DFT results

Task: estimate the DD-RSH-CAM with spin-orbit coupling result for Rb3Y(AsO4)2 [P-3m1, no. 164].
Answer: calculated E_gap 8.24 eV

Task: estimate the HSE06 fit to orders, Monte Carlo result for barium monoferrite (BaFe2O4) [P6322, no. 182] (transition: Néel).
Answer: Néel temperature T_N from a fit to HSE06 energies of magnetic orderings 848 K
When BaFe2O4 (orthorhombic, Cmc21) is measured, the Néel temperature is 880 K.

Task: estimate the r2SCAN result for AlMo3O6 [P-62m].
Answer: atomic volume 10.7 Å3/atom

Q: What does r2SCAN give for CsBiMoSe5 [P1, no. 1]?
A: The atomic volume is 32.4 Å3/atom.

Q: What does r2SCAN+rVV10 give for Zn2OSe [Pna21, no. 33]?
A: The net spin moment is 0.00 Bohr magnetons per atom.

Task: estimate the r2SCAN result for PtSe (103) [P42/mmc, no. 131] (remark: perhaps lowered by a distortion).
Answer: γ_surf 0.93 J/m²

Q: What does r2SCAN+DMFT at 600 K with a fixed double counting, paramagnetic give for CoPdZn2 [Fm-3m, no. 225] (double counting: fixed, bands: r2scan, kelvin: 600)?
A: The gap in the paramagnetic DMFT spectral function is 0.0 eV, the maximum single-axis long-lived local moment of the paramagnetic phase from DMFT is 0.30 Bohr magnetons and the largest unscreened (instantaneous) local moment along one axis within DMFT is 1.29 Bohr magnetons.

Q: What does r2SCAN+rVV10 give for Li2Sn3S4 (10-11) [R-3m, no. 166]?
A: The γ_surf is 0.11 J/m².

Task: estimate the an independent-particle absorption spectrum (r2SCAN, shifted to G0W0's gap) result for NaScGeS4 [Pnma, no. 62] (gap: G0W0, wavelength: 589, thickness: 500).
Answer: calculated optical absorption edge minus bandgap 0.49 eV, optical constant n at 589 nm 2.37 and birefringence value (Δn) at λ = 589 nm 0.095

Task: estimate the r2SCAN+D4 result for CdC2Br2 [R-3m, no. 166].
Answer: incompressibility 41 GPa

Task: estimate the r2SCAN+rVV10 result for PdIn2GeTe5 [P31m, no. 157].
Answer: volumetric mass density 6.21 g/cm³, energy above the convex hull of competing phases 73 meV/atom, E_coh 3.21 eV/atom and total density of states (TDOS) at E_F 0.11 per eV per atom

Q: What does r2SCAN+U give for BaNi2TiO6 [Cm]?
A: The calculated E_gap is 0.00 eV.